formula, symmetry, method, remark, result
Ba3STe2, "P-3m1, trigonal", r²SCAN, -, m_h* (harmonic average over directions) 0.510 mₑ; Voigt–Reuss–Hill shear modulus 19.87 GPa; Hill-averaged Young's modulus 50.01 GPa; c11 58.72 GPa; c12 19.64 GPa
ordered ZnIn0.5Ga1.5O4, "R-3m, rhombohedral", r2SCAN+D3(BJ)-ATM, doubtful, m_h* (harmonic average over directions) 1.965 mₑ
Mg3SrBaO5, "Imm2, orthorhombic", GGA-PBEsol, -, m_h* (harmonic average over directions) 0.792 mₑ; highest zone-center phonon frequency of the computed cell 605.3 cm^-1
LiZrIrSn, F-43m, LDA, -, m_h* (harmonic average over directions) 0.655 mₑ; Voigt–Reuss–Hill shear modulus 84.22 GPa; Hill-averaged Young's modulus 216.5 GPa; c11 240.8 GPa; c12 131.8 GPa
Zn2CdBe2Te5, "R3m, rhombohedral", optB88-vdW, -, m_h* (harmonic average over directions) 0.328 mₑ
MoRb2F4Br2, "I4/mmm, tetragonal", GGA-PBEsol, doubtful, m_h* (harmonic average over directions) 2.560 mₑ
CaZn2P2, P-3m1, GLLB-SC, -, m_h* (harmonic average over directions) 0.259 mₑ
ZrSiN2O, "Cc, monoclinic", MVS, doubtful, m_h* (harmonic average over directions) 2.084 mₑ
HgZn2S3, R3m, GGA-PBEsol, -, m_h* (harmonic average over directions) 0.309 mₑ; Voigt–Reuss–Hill shear modulus 25.21 GPa; Hill-averaged Young's modulus 67.51 GPa; c11 100.1 GPa; c12 51.85 GPa
B2CTe, "I-42d, tetragonal", r²SCAN, -, m_h* (harmonic average over directions) 0.372 mₑ; Voigt–Reuss–Hill shear modulus 149.8 GPa; Hill-averaged Young's modulus 347.3 GPa; c11 350.1 GPa; c12 54.20 GPa
Cd2Zn3BeS4Se2, "P1, triclinic", HSE06, -, m_h* (harmonic average over directions) 0.435 mₑ; Voigt–Reuss–Hill shear modulus 29.33 GPa; Hill-averaged Young's modulus 76.93 GPa; highest zone-center phonon frequency of the computed cell 504.4 cm^-1; formation energy referenced to the Cmc21 phases of Be2CdS2Se and Zn2CdS2Se 6.698 meV/atom; isotropic Poisson ratio (VRH) 0.312
AlNaP2S6, "C2, monoclinic", rVV10, doubtful, m_h* (harmonic average over directions) 1.400 mₑ
Zn6STe5, "C222, orthorhombic", r²SCAN, -, m_h* (harmonic average over directions) 0.250 mₑ
TlRbSe, "R3m, rhombohedral", MS0, -, m_h* (harmonic average over directions) 0.979 mₑ
Ge2AlTaO6, "Pmm2, orthorhombic", TASK, doubtful, m_h* (harmonic average over directions) 0.740 mₑ
MgAg2GeS4, I-42m, GGA-PBEsol, -, m_h* (harmonic average over directions) 0.376 mₑ; Voigt–Reuss–Hill shear modulus 17.11 GPa; Hill-averaged Young's modulus 47.18 GPa; c11 78.17 GPa; c12 58.85 GPa
IrPbRbH6, "F-43m, cubic", LDA, -, m_h* (harmonic average over directions) 0.953 mₑ
Au2SiS3, Cc, vdW-DF3-opt1, -, m_h* (harmonic average over directions) 0.583 mₑ
Sr4SbPBr2, "I-4m2, tetragonal", MS-B86bl, -, m_h* (harmonic average over directions) 0.749 mₑ; formation energy referenced to the I41/amd phases of Sr2SbBr and Sr2PBr 10.93 meV/atom
TiAgNaRb2Te4, "C222, orthorhombic", r²SCAN, -, m_h* (harmonic average over directions) 0.704 mₑ
TlRb5C2O6F2, "Pm, monoclinic", GGA-PBEsol, doubtful, m_h* (harmonic average over directions) 5.870 mₑ
CsMgBeCl5, P1, GGA-PBEsol, doubtful, m_h* (harmonic average over directions) 2.470 mₑ
Al2Ga3InP6, "Pmm2, orthorhombic", GGA-PBEsol, -, m_h* (harmonic average over directions) 0.376 mₑ; Voigt–Reuss–Hill shear modulus 46.27 GPa; Hill-averaged Young's modulus 116.8 GPa; isotropic Poisson ratio (VRH) 0.262; H_V (empirical estimate) 6.987 GPa
Li2KP, "R-3m, rhombohedral", r²SCAN, -, m_h* (harmonic average over directions) 0.494 mₑ